First-principles data

At the DFT (PBEsol) level, the band of the Hf-O stretch of O bonded to Hf and Si (mixed with the Si-O stretch of O bonded to Hf and Si; one mode per cell) at the reacting site after the step Hf-O-H* + SiH3(NiPr2) → Hf-O-SiH3* + HNiPr2 (earlier: HfCl4 binds at O-H and loses Cl as HCl, then H2O replaces the grafted group's Cl with OH, releasing HCl (three times)) on alpha-cristobalite SiO2 (101) surface carrying 4.9 × 10¹⁴ single silanols/cm² (1.6 nm² cell) (remark: not checked against measurements; the product may have lower forms; less sure, as it couples to atoms that were held) shows an infrared intensity (per cell, field normal to the surface) of 60 km/mol.
According to r²SCAN+rVV10, the band of the symmetric P-H stretch of PH2 bonded to Si (one mode per cell) at the reacting site after the step PH3(g) → PH2* + H* (at two neighbouring top atoms (bare Si and bare Si)) on (111)-oriented silicon with hydrogen surface termination outside the reaction site (1.2 nm² cell) (remark: not checked against measurements; the product may have lower forms) has an infrared intensity (per cell, field normal to the surface) of 2.6 km/mol.
According to rev-vdW-DF2, the band of the antisymmetric C-H stretch of CH3 bonded to N (2 modes per cell) at the reacting site after the step NMe2* → NMe* + CH3* (earlier: NMe2 is adsorbed alone) on bare Ru(0001) (1.0 nm² cell) (remark: not checked against measurements; the product may have lower forms) has an infrared intensity (per cell, field normal to the surface) of 0.0 km/mol.
At the DFT (PBEsol) level, the band of the rock of CH3 bonded to N (the 2nd highest in wavenumber of 3 such; 2 modes per cell) at the reacting site after the step SiMe3(NMe2) → SiMe3* + NMe2* on bare (0001) surface of β-Si3N4 (1.5 nm² cell) (remark: not checked against measurements; the product may have lower forms; rough, from few k-points) shows an infrared intensity (per cell, summed over both in-plane directions) of 7.9 km/mol.
According to DFT (PBEsol), the band of the scissor of NH2 bonded to two Hf (2 modes per cell) at the reacting site before the step N-H* + MoO2Cl2 → N-MoO2Cl* + HCl on aminated m-HfO2(001) carrying 3.8 μ2-NH2 and 3.8 μ2-OH per nm² (1.1 nm² cell) (remark: not checked against measurements) has an infrared intensity (per cell, field normal to the surface) of 45 km/mol.
At the rev-vdW-DF2 level, the band of the torsion of CH3 bonded to N (mixed with the skeletal bend at Ir bonded to 9 Ir and N; skeletal bend at N bonded to two C and two Ir; one mode per cell) at the reacting site after the step SiMe3* → SiMe2* + Me* (earlier: SiMe3(NMe2) dissociates at its bond to NMe2) on clean Ir(111) (1.0 nm² cell) (remark: not checked against measurements; the product may have lower forms) shows an infrared intensity (per cell, field normal to the surface) of 0.0 km/mol.
According to rev-vdW-DF2, the band of the Si-H stretch of SiH3 bonded to O (the 3rd highest in wavenumber of 3 such; one mode per cell) at the reacting site before the step O-SiH3* + H2O → O-SiH2(OH)* + H2 (earlier: SiH3(NiPr2) binds at O-H and loses NiPr2 as HNiPr2) on OH-terminated amorphous InGaZnO4 (6.9 OH nm⁻²) (1.2 nm² cell) (remark: not checked against measurements; one small patch, and a learned potential made the glass) has an infrared intensity (per cell, field normal to the surface) of 1.4 km/mol.
According to DFT (PBEsol), the band of the antisymmetric deformation of CH3 bonded to O (2 modes per cell) at the reacting site before the step OMe* + H* → MeOH (earlier: MeOH dissociates at a bond to H) on clean Rh(111) (1.0 nm² cell) (remark: not checked against measurements) has an infrared intensity (per cell, field normal to the surface) of 0.0 km/mol.
At the rev-vdW-DF2 level, the band of the Hf-N stretch of N bonded to two C and Hf (mixed with the rock of CH3 bonded to N; 2 modes per cell) at the reacting site after the step Hf(NMe2)4 → Hf(NMe2)3* + NMe2* on clean Al(111) (1.1 nm² cell) (remark: not checked against measurements; the product may have lower forms) shows an infrared intensity (per cell, field normal to the surface) of 5.0 km/mol.
At the r²SCAN+rVV10 level, the band of the bend of CH bonded to two C and Ru (the 5th highest in wavenumber of 6 such; 2 modes per cell) at the reacting site after the step RuCp2 → Ru(C5H5)* + C5H5* on clean Mo(110) (1.1 nm² cell) (remark: not checked against measurements; the product may have lower forms) shows an infrared intensity (per cell, field normal to the surface) of 0.0 km/mol.